Simulation summary

r2SCAN run on layered α-LiAlO2, (10-14) slab finished: surface formation energy = 1.12 J/m2
r2SCAN run on Cd1 Hf2 Rh3 (P4/mmm), (001) slab finished: surface formation energy = 1.41 J/m2